With DFT-PBEsol, we obtain for BaCaN4 (C2) a volume of 15.0 Å³/atom. Calculations on Ge4RuP4 (P1) (+3% biaxial strain parallel to (001), zero out-of-plane strain) with DFT-HSE06 yield a calculated smallest direct gap of 1.833 eV, an energy relative to the unstrained cell of 26.56 meV/atom and a mean in-plane stress, positive in tension of 7.335 GPa. Calculations on TiMo3 (Immm) with OFR2 yield a volume of 15.4 Å³/atom. Calculations on CdZnHg2Se3Te (Cm) with DFT-HSE06 yield a calculated band gap of 0.41 eV. Calculations on In2GaAl2Sb5 (Imm2) with mTASK yield a hole mass (harmonic mean over directions) of 0.143 m_e. With DFT-PBEsol, we obtain for TiTaC (R3m) a density of states within about 0.2 eV of the Fermi level of 0.666 states/eV per atom, a mean Fermi velocity of 3.639 10⁵ m/s, a shear modulus (Hill average) of 45.43 GPa, a Young's modulus (Hill average) of 126.6 GPa, an elastic constant C11 of 364.7 GPa and an elastic constant C12 of 137.8 GPa. Calculations on CdPb3SSeTe2 (Cm) with DFT-r2SCAN yield a mean distance from the Pb site to its 4 nearest neighbours of 3.080 Å. Calculations on Sc2YAl3N6 (P3m1) with PET-MAD-S 1.6 (machine-learned potential) yield an elastic constant C44 of 148.7 GPa, a Poisson's ratio (Hill average) of 0.210, a longitudinal speed of sound in a polycrystal of 9.371 km/s, a transverse speed of sound in a polycrystal of 5.678 km/s and an elastic Debye temperature of 859.0 K. With DFT-PBEsol, we obtain for SiGeC2 (P-4m2) a shear modulus (Hill average) of 167.5 GPa, a Young's modulus (Hill average) of 394.4 GPa, a highest zone-centre vibration of the computed cell of 790.8 cm⁻¹, an energy of mixing from SiC and GeC in the F-43m structure of 6.702 meV/atom, a Poisson's ratio (Hill average) of 0.177 and a longitudinal speed of sound in a polycrystal of 9.564 km/s. Calculations on Ta3W6NbCo2 (Immm) with DFT-PBEsol yield a formation energy of 0.05 eV/atom. Calculations on Cu5Si (P-62m) with DFT-PBEsol yield a bulk modulus of 170 GPa. With DFT-r2SCAN, we obtain for NbZrCu2 (P4mm) a density of 8.000 g/cm³, a mean distance to the nearest neighbour of 2.651 Å, a lattice constant a of 3.234 Å, a lattice constant c of 6.177 Å and a mean distance from the Nb site to its 5 nearest neighbours of 2.688 Å. Calculations on Ge2F2IBr (Cc) with DD-RSH-CAM yield a calculated band gap of 4.02 eV. Calculations on PbZnS2 (R-3m) with DFT-HSE06 yield a density of 6.637 g/cm³, a mean distance to the nearest neighbour of 2.689 Å, a lattice constant a of 3.873 Å, a lattice constant c of 19.45 Å and a mean distance from the Zn site to its 6 nearest neighbours of 2.606 Å. With DFT-r2SCAN, we obtain for CsRbCd2As2 (P4mm) a lattice constant a of 4.657 Å, a lattice constant c of 8.570 Å, a density of 5.298 g/cm³ and a mean distance to the nearest neighbour of 3.069 Å. Calculations on BaSc2Zn2 (Cmmm) with r²SCAN+SOC yield a formation energy of -0.12 eV/atom. Calculations on TiNb2Mo3 (P4/mmm) with DFT-PBEsol yield a resistivity times mean free path, ρλ (in the basal plane) of 5.458 10⁻¹⁶ Ω m², a resistivity times mean free path, ρλ (along c) of 6.559 10⁻¹⁶ Ω m², a Poisson's ratio (Hill average) of 0.388, a longitudinal speed of sound in a polycrystal of 5.591 km/s, a transverse speed of sound in a polycrystal of 2.392 km/s and an elastic Debye temperature of 319.6 K. With N12, we obtain for CsKGe2F6 (Pm) a volume of 20.9 Å³/atom. With PET-MAD-S 1.6+D3(BJ) (machine-learned potential), we obtain for YClBr2 (C2/m) a bulk modulus of 10 GPa. With DFT (LDA), we obtain for MgHf2O5 (Cmcm) a calculated smallest direct gap of 4.732 eV. With AM05, we obtain for Ca2AuO2Br (R-3m) (-4.5% equibiaxial strain in (0001)) a volume of 18.5 Å³/atom. With HSE03+SOC, we obtain for MgPtAs (F-43m) a density of states within about 0.2 eV of the Fermi level of 0.370 states/eV per atom, a mean Fermi velocity of 7.634 10⁵ m/s, a shear modulus (Hill average) of 26.69 GPa, a Young's modulus (Hill average) of 74.10 GPa, an elastic constant C11 of 140.4 GPa and an elastic constant C12 of 95.26 GPa. Calculations on Na2HOBr (P21/m) with DFT-r2SCAN yield a formation energy of -1.62 eV/atom. Calculations on ZrNb3C4 (Pmmm) with DFT-HSE06 yield a calculated band gap of 0.00 eV. Calculations on AcLuS3 (Cmcm) with MACE-MPA-0 (machine-learned potential) yield a volume of 24.6 Å³/atom. With DFT-r2SCAN, we obtain for MgSiO3 (Cmcm) (at the lattice parameters of MgGeO3) a mean distance to the nearest neighbour of 1.893 Å and a mean distance from the Si site to its 6 nearest neighbours of 1.853 Å. Calculations on Ca2MgO3 (P-3m1) with rigid-ion Morse (force field) yield a shear modulus (Hill average) of 63.55 GPa, a Young's modulus (Hill average) of 164.0 GPa, an elastic constant C11 of 193.6 GPa, an elastic constant C12 of 96.63 GPa, an elastic constant C13 of 93.16 GPa and an elastic constant C33 of 223.0 GPa. With DFT-PBEsol, we obtain for Ag2HgSbTe4 (I-42m) (remark: without LO-TO splitting) a highest zone-center phonon of 152 cm-1. With HLE17, we obtain for ZrNbSn (I4/mmm) a calculated band gap of 0.00 eV. With DFT (LDA), we obtain for AuSeH (P-1) a density of states within about 0.2 eV of the Fermi level of 0.076 states/eV per atom. Calculations on AgBC4N4 (P-43m) with DFT-HSE06 yield a calculated band gap of 5.98 eV. Calculations on CaCu2GaGe (I4mm) with DFT-PBEsol yield a resistivity times mean free path, ρλ (along c) of 9.496 10⁻¹⁶ Ω m².